First-principles data

diamond(100)-(2×1), with one H on each dimer atom, etch step (*C)2CH2 + H(g) → (*C)CH3 + *C• (H• breaking the C-C back bond; once the site has reacted with 1 H2), 1.01 nm² cell
functional: transition-state theory on r²SCAN+rVV10
remark: this method missed its lab check on barriers; semilocal DFT tends to lower or remove radicals' barriers
log10 of the rate of crossing the barrier in s⁻¹ (from the gas at 1 Torr, per free site, 25 °C): -17.7
log10 of the rate of crossing the barrier in s⁻¹ (from the gas at 1 Torr, per free site, 250 °C): -7.9
log10 of the rate of crossing the barrier in s⁻¹ (from the gas at 1 Torr, per free site, 600 °C): -2.8

Ge(111) surface with each topmost Ge atom bonded to one H atom, etch step (*Ge)Ge(OH)3 + HCl(g) → *GeH + GeCl(OH)3(g) (HCl breaking the last Ge-Ge back bond), periodic slab with a lateral area of 1.25 nm²
functional: transition-state theory on r²SCAN+rVV10
remark: this method missed its lab check on barriers
log10 of the rate of crossing the barrier in s⁻¹ (from the gas at 1 Torr, per free site, 25 °C): -16.1
log10 of the rate of crossing the barrier in s⁻¹ (from the gas at 1 Torr, per free site, 250 °C): -8.6
log10 of the rate of crossing the barrier in s⁻¹ (from the gas at 1 Torr, per free site, 600 °C): -4.5
log10 of the rate constant of crossing the barrier in s⁻¹ (from the adsorbed state, 25 °C): -13.0
log10 of the rate constant of crossing the barrier in s⁻¹ (from the adsorbed state, 250 °C): -2.4
log10 of the rate constant of crossing the barrier in s⁻¹ (from the adsorbed state, 600 °C): 3.3

low-cristobalite SiO2(101) carrying 4.9 single (Q³) SiOH groups per 100 Å², reaction Ge-O-H* + AlMe3 → Ge-O-AlMe2* + CH4 (next cycle's ligand exchange; following O-H* + GeCl4 → O-GeCl3* + HCl and then O-GeCl3* + H2O → O-GeCl2(OH)* + HCl and then O-GeCl2(OH)* + H2O → O-GeCl(OH)2* + HCl and then O-GeCl(OH)2* + H2O → O-Ge(OH)3* + HCl; the grafted Ge is bonded to one O of the surface), periodic cell with a 1.63 nm² cross section
functional: transition-state theory on HSE06-D3(BJ)//r²SCAN+rVV10 with a ωB97M-V cluster correction
remark: r2SCAN+rVV10 missed its lab check on barriers
log10 of the rate of crossing the barrier in s⁻¹ (from the gas at 1 Torr, per free site, 400 °C): 4.4
log10 of the rate constant of crossing the barrier in s⁻¹ (from the adsorbed state, 100 °C): 5.7
log10 of the rate constant of crossing the barrier in s⁻¹ (from the adsorbed state, 200 °C): 7.3
log10 of the rate constant of crossing the barrier in s⁻¹ (from the adsorbed state, 300 °C): 8.3
log10 of the rate constant of crossing the barrier in s⁻¹ (from the adsorbed state, 400 °C): 9.0

clean Si(111)-2×2 with adatoms, reaction Si3H8(g) → Si3H7* + H* (dissociative adsorption; Si3H7 goes to the Si rest atom and H to the Si adatom) at an adatom and the nearest rest atom (bare Si and bare Si), 1.54 nm² cell
functional: transition-state theory on r²SCAN+rVV10
remark: this method missed its lab check on barriers; a lower path may exist
log10 of the rate of crossing the barrier in s⁻¹ (from the gas at 1 Torr, per free site, 400 °C): -0.8
log10 of the rate of crossing the barrier in s⁻¹ (from the gas at 1 Torr, per free site, 600 °C): -0.4
log10 of the rate of crossing the barrier in s⁻¹ (from the gas at 1 Torr, per free site, 800 °C): -0.1
log10 of the rate of crossing the barrier in s⁻¹ (from the gas at 1 Torr, per free site, 1000 °C): 0.1
log10 of the rate constant of crossing the barrier in s⁻¹ (from the adsorbed state, 400 °C): 7.5
log10 of the rate constant of crossing the barrier in s⁻¹ (from the adsorbed state, 600 °C): 8.5

bare rutile SnO2(110), etch step CH2F2(g) → CH2F (on 1 O and 1 Sn) + F (on 1 Sn) (CH2F2 breaking its C-F bond), 1.29 nm² cell
functional: transition-state theory on r²SCAN+rVV10
remark: not checked against measurements; sensitive to the slab's thickness
log10 of the rate of crossing the barrier in s⁻¹ (from the gas at 1 Torr, per free site, 250 °C): -0.7
log10 of the rate of crossing the barrier in s⁻¹ (from the gas at 1 Torr, per free site, 600 °C): 0.2
log10 of the rate constant of crossing the barrier in s⁻¹ (from the adsorbed state, 25 °C): -6.0
log10 of the rate constant of crossing the barrier in s⁻¹ (from the adsorbed state, 250 °C): 1.9
log10 of the rate constant of crossing the barrier in s⁻¹ (from the adsorbed state, 600 °C): 6.1

hydroxylated anatase TiO2(001) surface with a terminal OH density of 4.7 nm⁻², reaction O-H* + TiI4 → O-TiI3* + HI (first ligand exchange), 1.28 nm² slab cell
functional: transition-state theory on r²SCAN+rVV10
remark: this method missed its lab check on barriers; a lower path may exist; the products lie above the transition state; the saddle may be that of another motion
log10 of the rate of crossing the barrier in s⁻¹ (from the gas at 1 Torr, per free site, 200 °C): 3.8
log10 of the rate of crossing the barrier in s⁻¹ (from the gas at 1 Torr, per free site, 300 °C): 3.1
log10 of the rate of crossing the barrier in s⁻¹ (from the gas at 1 Torr, per free site, 400 °C): 2.7
log10 of the rate constant of crossing the barrier in s⁻¹ (from an intermediate, 100 °C): -0.8
log10 of the rate constant of crossing the barrier in s⁻¹ (from an intermediate, 200 °C): 2.2
log10 of the rate constant of crossing the barrier in s⁻¹ (from an intermediate, 300 °C): 4.2

β-Si3N4(0001) with 6.0 F and 6.0 NH per nm², etch step (*N)2(*NH)SiF + H2O(g) → (*N)(*NH)SiF(OH) + *NH (H2O breaking the Si-N back bond (to *N)), 1.50 nm² cell
functional: transition-state theory on rev-vdW-DF2//r²SCAN+rVV10
remark: r2SCAN+rVV10 missed its lab check on barriers
log10 of the rate of crossing the barrier in s⁻¹ (from the gas at 1 Torr, per free site, 25 °C): -20.1
log10 of the rate of crossing the barrier in s⁻¹ (from the gas at 1 Torr, per free site, 250 °C): -10.9
log10 of the rate of crossing the barrier in s⁻¹ (from the gas at 1 Torr, per free site, 600 °C): -5.8
log10 of the rate constant of crossing the barrier in s⁻¹ (from the adsorbed state, 25 °C): -16.4
log10 of the rate constant of crossing the barrier in s⁻¹ (from the adsorbed state, 250 °C): -4.9
log10 of the rate constant of crossing the barrier in s⁻¹ (from the adsorbed state, 600 °C): 1.2

(100) surface of Si0.5Ge0.5 in the 2×1 reconstruction with one H at each end of every dimer, etch step H2O2(g) → H2O (near the surface, with no covalent bond to it) + O (on a further Ge and its neighbour Si), with the surface's Ge-Si parted (the first reaction of H2O2 near the Si-Si back bond of (*GeH)(*Si)2SiH), near the site: one Si that starts bonded to Si at 2.35, Ge at 2.38, Ge at 2.40 and Ge at 2.41 Å, 1.22 nm² cell
functional: transition-state theory on RPBE//r²SCAN+rVV10
remark: r2SCAN+rVV10 missed its lab check on barriers; a structure isn't fully relaxed; another bond may react more easily; one random arrangement of the alloy
log10 of the rate of crossing the barrier in s⁻¹ (from the gas at 1 Torr, per free site, 25 °C): -10.6
log10 of the rate of crossing the barrier in s⁻¹ (from the gas at 1 Torr, per free site, 250 °C): -4.9
log10 of the rate of crossing the barrier in s⁻¹ (from the gas at 1 Torr, per free site, 600 °C): -1.6

a-Al2O3 surface, no adsorbates, ligand transfer O* + CF4 → O-CF3* + F*, which hands F to a top Al atom (originally bonded to 3 O), lateral cell area of 1.11 nm²
functional: transition-state theory on HSE06-D3(BJ)//r²SCAN+rVV10
remark: not checked against measurements; one patch of a glass that a learned potential made
log10 of the rate of crossing the barrier in s⁻¹ (from the gas at 1 Torr, per free site, 150 °C): -17.1
log10 of the rate of crossing the barrier in s⁻¹ (from the gas at 1 Torr, per free site, 250 °C): -13.4
log10 of the rate of crossing the barrier in s⁻¹ (from the gas at 1 Torr, per free site, 350 °C): -10.9
log10 of the rate constant of crossing the barrier in s⁻¹ (from the adsorbed state, 150 °C): -8.8
log10 of the rate constant of crossing the barrier in s⁻¹ (from the adsorbed state, 250 °C): -4.8
log10 of the rate constant of crossing the barrier in s⁻¹ (from the adsorbed state, 350 °C): -2.1